Calculated properties

We ran PBE on Cd substituting for Ga (site 1 of 2) in Sc3Ga2AlN6 [P3m1] (1 in 6) and found that its lattice parameter a is 3.384 Å, its unit-cell parameter c is 16.05 Å, its mean distance between the dopant and its 4 nearest neighbours is 2.276 Å and its change in average atomic volume is 1.907 %.